compound & symmetry & case & experiment & method & result \\
\hline
IrYSi & Pnma & - & - & r2SCAN+rVV10 & density 9.64 g/cm³; energy above competing phases -27 meV/atom; cohesive energy 6.73 eV/atom; states at Fermi level 0.33 per eV per atom \\
SnO & Pmn21 & - & SnO (P4/nmm): formation enthalpy = -280.7 kJ/mol (298 K) & r2SCAN+rVV10 & energy of formation -1.3 eV/atom \\
Ti4LiN5 & I4/m & - & - & r²SCAN & bulk modulus 262 GPa \\
Ni2Co2MgY & Imm2 & - & - & GGA-PBEsol & volume 14 Å³/atom \\
MnCd4Ag7Si4S16 & P1 & - & - & r2SCANh & largest atomic moment 4.07 μB; magnetisation 0.07 T \\
Cs6SI4 & R-3c & (10-10) facet & - & r2SCAN+rVV10 & surface energy 0.2 J/m2 \\
K4CdAs2 & R-3m & - & - & r²SCAN & energy of the cheapest swap of two unlike atoms 1.33 eV \\
V4Ti2O9 & P-3c1 & - & - & r2SCAN+U & energy of a vacancy of O in a face 5.80 eV \\
beta-GaLiO2 & - & elements: metals & - & r²SCAN & energy of the cheapest swap of two unlike atoms 2.07 eV \\
ordered Cd0.2Zn0.8Te & P3m1 & - & - & r2SCAN+rVV10 & flatness of the equilibrium shape 1 \\
Sn16In31VSe16 & P2 & (110) facet & - & r2SCAN+rVV10 & surface energy 0.5 J/m2 \\
Al2CS & I-42d & - & - & the study of doping limits (r2SCAN+rVV10, against HSE06's band edges) & n-type doping limit below the conduction-band bottom -0.78 eV; p-type doping limit above the valence-band top 1.15 eV \\
Hg5Se & C2/m & - & - & r2SCAN+rVV10 & bulk modulus 46 GPa \\
Ir3Si & I4/mcm & - & - & r²SCAN & spin polarisation of the current, negative for the minority spin 0.00 %; lowest plasma frequency of any direction 2.42 eV; highest plasma frequency of any direction 2.80 eV; resistivity times mean free path 19.5 10⁻¹⁶ Ω m²; resistivity times mean free path, along the best axis 18.5 10⁻¹⁶ Ω m²; resistivity times mean free path, along the worst axis 20.1 10⁻¹⁶ Ω m² \\
chalcopyrite SnMgP2 & - & H interstitial & - & the study of a defect (r2SCAN, against HSE06's band edges) & defect's formation energy in mid-gap, under the growth that favours it 1.40 eV \\
CdZnTe2 & I-42d & (102) surface & - & the study of adsorption in HSE06 (starting from r2SCAN+rVV10's structures) & adsorption energy of O by HSE06 2.10 eV; adsorption energy of S by HSE06 0.79 eV; adsorption energy of O less that of S by HSE06 1.31 eV \\